Compound & Case & Method & Remark & ν̃_harm [cm^-1] \\
\hline
α-cristobalite SiO2(101) with 4.9 single silanols per nm² & gain peak (mostly the O-H stretch of OH bonded to Si) in the infrared difference spectrum (after less before, reacting groups only, field normal to the surface, 20 cm-1 line width) of the step O-HfCl3* + HCOOH → O-HfCl2(O2CH)* + HCl (earlier: HfCl4 binds at O-H and loses Cl as HCl), 1.6 nm² cell & r²SCAN+rVV10 & such values missed their lab check in r2SCAN+rVV10; the product may have lower forms & 3822 \\